Calculated properties

compound; symmetry; functional; result
AcMg6In2; P4/mmm; r²SCAN; "Ac 6d orbital occupancy per atom 2.4; occupied Ac 6d band centre relative to EF -1.97 eV; Ac 5f orbital occupancy per atom 0.4; occupied Ac 5f band centre relative to EF -2.25 eV; In 5s orbital occupancy per atom 1.3; occupied In 5s band centre relative to EF -5.80 eV"
Sr5PtAu; P21/m; r²SCAN; ρλ along the worst axis 50.3 ×10⁻¹⁶ Ω m²
double perovskite Ba2TmRuO6; -; r²SCAN; Weiss constant θ without 4f-electron moments -277 K
Ba2CuGa7; P-4m2; r²SCAN; "L* 81; CIELAB a* (+ red, − green) 1; b* 2; CIELAB chroma C* 2"
Tl2Cu2MnTe4; C2/m; r2SCAN+rVV10; local magnetic moment on Mn 4.07 μ_B
Sr2CoH5; I4mm; HSE; "computed direct band gap 1.25 eV; computed fundamental gap including spin–orbit effects 0.89 eV"
Ba2MnTeO6; Fm-3m; r2SCAN+U; "Ba 5p orbital occupancy per atom 5.9; occupied Ba 5p band center relative to the valence band maximum -11.49 eV; Mn 3d orbital occupancy per atom 5.2; occupied Mn 3d band center relative to the valence band maximum -2.64 eV; Te 5s orbital occupancy per atom 0.7; occupied Te 5s band center relative to the valence band maximum -10.30 eV"
Ir3Ge2P2; P21/c; r²SCAN; "Im ε_inter at ħω = 3 eV 15; Im ε_inter at ħω = 5 eV 12"
C8H9NS; P21/c; r2SCAN+rVV10; computed E_gap 3.19 eV
C22H30MnN12O8; P-1; r2SCAN+rVV10; CBM effective mass 25.00 mₑ
NaPmMgBr6; P-31c; r2SCAN+rVV10 shifted to the HSE06 gap; "refractive index at 589 nm (E ⊥ c) 1.88; RI at 589 nm (along c) 1.84"
Cs2AgCrS4; Fddd; r2SCAN+rVV10; heat of formation -0.92 eV atom⁻¹